DFT results

MgB$_{4}$ (space group Pnma, #62) by r²SCAN => slope of the CB edge energy vs. temperature at room temperature in a fixed cell -0.16 meV/K, zero-point renormalization of the conduction band minimum at fixed lattice parameters -84 meV, fixed-lattice ΔE$_{CBM}$(300 K) -111 meV
SrS$_{3}$ (space group P$\bar{4}$2$_{1}$m, #113) by r²SCAN => slope of the CB edge energy vs. temperature at room temperature in a fixed cell -0.47 meV/K, zero-point renormalization of the conduction band minimum at fixed lattice parameters -105 meV, fixed-lattice ΔE$_{CBM}$(300 K) -198 meV
trigonal Te (space group P3$_{1}$21, #152) by r²SCAN => slope of the CB edge energy vs. temperature at room temperature in a fixed cell -0.21 meV/K, zero-point renormalization of the conduction band minimum at fixed lattice parameters -14 meV, fixed-lattice ΔE$_{CBM}$(300 K) -65 meV
corundum-type In2O3 (space group R-3c) by r²SCAN => slope of the VB edge energy vs. temperature at room temperature in a fixed cell 0.34 meV/K, ZPR_v at fixed lattice constants 228 meV, electron–phonon renormalisation of the valence band maximum at room temperature with fixed lattice parameters 285 meV
CdCN$_{2}$ (space group R$\bar{3}$m, #166) by r²SCAN => slope of the VB edge energy vs. temperature at room temperature in a fixed cell 0.33 meV/K, ZPR_v at fixed lattice constants 157 meV, electron–phonon renormalisation of the valence band maximum at room temperature with fixed lattice parameters 216 meV
InGeS$_{3}$ (space group P$\bar{3}$1m, #162) by r²SCAN => slope of the CB edge energy vs. temperature at room temperature in a fixed cell -0.28 meV/K, zero-point renormalization of the conduction band minimum at fixed lattice parameters -55 meV, fixed-lattice ΔE$_{CBM}$(300 K) -111 meV
AgZn$_{2}$AlTe$_{4}$ (space group I$\bar{4}$2m, #121) by r²SCAN => slope of the CB edge energy vs. temperature at room temperature in a fixed cell -0.17 meV/K, zero-point renormalization of the conduction band minimum at fixed lattice parameters -18 meV, fixed-lattice ΔE$_{CBM}$(300 K) -59 meV
SrCaSb (space group I4/mmm, #139) by r²SCAN => slope of the VB edge energy vs. temperature at room temperature in a fixed cell 0.18 meV/K, ZPR_v at fixed lattice constants 31 meV, electron–phonon renormalisation of the valence band maximum at room temperature with fixed lattice parameters 70 meV
Ba$_{3}$Te$_{2}$Se (space group P$\bar{3}$m1, #164) by r²SCAN => slope of the CB edge energy vs. temperature at room temperature in a fixed cell -0.11 meV/K, zero-point renormalization of the conduction band minimum at fixed lattice parameters -34 meV, fixed-lattice ΔE$_{CBM}$(300 K) -56 meV
HfGeO$_{4}$ (space group I4$_{1}$/a, #88) by r²SCAN => slope of the VB edge energy vs. temperature at room temperature in a fixed cell 0.41 meV/K, ZPR_v at fixed lattice constants 306 meV, electron–phonon renormalisation of the valence band maximum at room temperature with fixed lattice parameters 372 meV
CuBe$_{2}$GaSe$_{4}$ (space group I$\bar{4}$2m, #121) by r²SCAN => slope of the CB edge energy vs. temperature at room temperature in a fixed cell -0.29 meV/K, zero-point renormalization of the conduction band minimum at fixed lattice parameters -66 meV, fixed-lattice ΔE$_{CBM}$(300 K) -123 meV
stannite CuZn$_{2}$InS$_{4}$ (space group I$\bar{4}$2m, #121) by r²SCAN => slope of the CB edge energy vs. temperature at room temperature in a fixed cell -0.19 meV/K, zero-point renormalization of the conduction band minimum at fixed lattice parameters -38 meV, fixed-lattice ΔE$_{CBM}$(300 K) -77 meV
SrZrO$_{3}$ (space group Pnma, #62) by r²SCAN => slope of the VB edge energy vs. temperature at room temperature in a fixed cell 0.39 meV/K, ZPR_v at fixed lattice constants 362 meV, electron–phonon renormalisation of the valence band maximum at room temperature with fixed lattice parameters 429 meV
Th$_{3}$P$_{4}$ (space group I$\bar{4}$3d, #220) by r²SCAN => slope of the VB edge energy vs. temperature at room temperature in a fixed cell 0.14 meV/K, ZPR_v at fixed lattice constants 34 meV, electron–phonon renormalisation of the valence band maximum at room temperature with fixed lattice parameters 59 meV
BaSr$_{3}$Ti$_{4}$O$_{12}$ (space group I4mm, #107) by r²SCAN => slope of the VB edge energy vs. temperature at room temperature in a fixed cell 0.06 meV/K, ZPR_v at fixed lattice constants 224 meV, electron–phonon renormalisation of the valence band maximum at room temperature with fixed lattice parameters 219 meV
MgCd$_{7}$Te$_{8}$ (space group F$\bar{4}$3m, #216) by r²SCAN => slope of the VB edge energy vs. temperature at room temperature in a fixed cell 0.18 meV/K, ZPR_v at fixed lattice constants 26 meV, electron–phonon renormalisation of the valence band maximum at room temperature with fixed lattice parameters 69 meV
HgCd$_{3}$Te$_{4}$ (space group P$\bar{4}$3m, #215) by r²SCAN => slope of the VB edge energy vs. temperature at room temperature in a fixed cell 0.10 meV/K, ZPR_v at fixed lattice constants 17 meV, electron–phonon renormalisation of the valence band maximum at room temperature with fixed lattice parameters 39 meV
Cu2MgSiS4 (space group Pmn21) by r²SCAN => slope of the CB edge energy vs. temperature at room temperature in a fixed cell -0.31 meV/K, zero-point renormalization of the conduction band minimum at fixed lattice parameters -74 meV, fixed-lattice ΔE$_{CBM}$(300 K) -131 meV
Mg$_{3}$HgS$_{4}$ (space group Pmn2$_{1}$, #31) by r²SCAN => slope of the CB edge energy vs. temperature at room temperature in a fixed cell -0.33 meV/K, zero-point renormalization of the conduction band minimum at fixed lattice parameters -73 meV, fixed-lattice ΔE$_{CBM}$(300 K) -140 meV
In$_{3}$AlO$_{6}$ (space group R$\bar{3}$, #148) by r²SCAN => slope of the CB edge energy vs. temperature at room temperature in a fixed cell -0.19 meV/K, zero-point renormalization of the conduction band minimum at fixed lattice parameters -117 meV, fixed-lattice ΔE$_{CBM}$(300 K) -145 meV
Zr3GeO8 (space group I-42m) by r²SCAN => slope of the CB edge energy vs. temperature at room temperature in a fixed cell -0.35 meV/K, zero-point renormalization of the conduction band minimum at fixed lattice parameters -246 meV, fixed-lattice ΔE$_{CBM}$(300 K) -299 meV
enargite-type Cu$_{3}$PSe$_{4}$ by r²SCAN => slope of the CB edge energy vs. temperature at room temperature in a fixed cell -0.16 meV/K, zero-point renormalization of the conduction band minimum at fixed lattice parameters -25 meV, fixed-lattice ΔE$_{CBM}$(300 K) -57 meV
MgZnTeSe (space group R3m, #160) by r²SCAN => slope of the VB edge energy vs. temperature at room temperature in a fixed cell 0.28 meV/K, ZPR_v at fixed lattice constants 44 meV, electron–phonon renormalisation of the valence band maximum at room temperature with fixed lattice parameters 107 meV
ZrS$_{3}$ (space group P2$_{1}$/m, #11) by r²SCAN => slope of the CB edge energy vs. temperature at room temperature in a fixed cell 0.00 meV/K, zero-point renormalization of the conduction band minimum at fixed lattice parameters -18 meV, fixed-lattice ΔE$_{CBM}$(300 K) -16 meV
wurtzite GaAs (space group P63mc) by r²SCAN => slope of the CB edge energy vs. temperature at room temperature in a fixed cell -0.12 meV/K, zero-point renormalization of the conduction band minimum at fixed lattice parameters -13 meV, fixed-lattice ΔE$_{CBM}$(300 K) -40 meV
Hg$_{3}$BeTe$_{4}$ (space group I$\bar{4}$2m, #121) by r²SCAN => slope of the VB edge energy vs. temperature at room temperature in a fixed cell 0.01 meV/K, ZPR_v at fixed lattice constants 14 meV, electron–phonon renormalisation of the valence band maximum at room temperature with fixed lattice parameters 11 meV
wurtzite GaN (space group P63mc) by r²SCAN => slope of the VB edge energy vs. temperature at room temperature in a fixed cell 0.14 meV/K, ZPR_v at fixed lattice constants 104 meV, electron–phonon renormalisation of the valence band maximum at room temperature with fixed lattice parameters 129 meV
Ga$_{3}$AlN$_{4}$ (space group Pm, #6) by r²SCAN => slope of the VB edge energy vs. temperature at room temperature in a fixed cell 0.15 meV/K, ZPR_v at fixed lattice constants 124 meV, electron–phonon renormalisation of the valence band maximum at room temperature with fixed lattice parameters 149 meV
α-Al2O3 (space group R-3c) by r²SCAN => slope of the VB edge energy vs. temperature at room temperature in a fixed cell 0.32 meV/K, ZPR_v at fixed lattice constants 437 meV, electron–phonon renormalisation of the valence band maximum at room temperature with fixed lattice parameters 473 meV
rutile GeO$_{2}$ by r²SCAN => slope of the VB edge energy vs. temperature at room temperature in a fixed cell 0.17 meV/K, ZPR_v at fixed lattice constants 227 meV, electron–phonon renormalisation of the valence band maximum at room temperature with fixed lattice parameters 248 meV
Li$_{2}$HfF$_{6}$ (space group P$\bar{3}$1m, #162) by r²SCAN => slope of the VB edge energy vs. temperature at room temperature in a fixed cell 1.30 meV/K, ZPR_v at fixed lattice constants 688 meV, electron–phonon renormalisation of the valence band maximum at room temperature with fixed lattice parameters 895 meV
Mg$_{3}$ZnSe$_{4}$ (space group P$\bar{4}$3m, #215) by r²SCAN => slope of the VB edge energy vs. temperature at room temperature in a fixed cell 0.40 meV/K, ZPR_v at fixed lattice constants 84 meV, electron–phonon renormalisation of the valence band maximum at room temperature with fixed lattice parameters 169 meV